DFT results

In₆PSb₅ in C222 by GGA-PBEsol → modulus of rigidity (Hill average) 21.82 GPa, Hill Young's modulus EH 56.48 GPa, highest phonon frequency at q = 0 for the cell used in the calculation 284.4 1/cm, Hill-averaged Poisson ratio 0.294, empirically estimated Vickers hardness 3.295 GPa, longitudinal sound speed in the polycrystalline material 3.659 km s⁻¹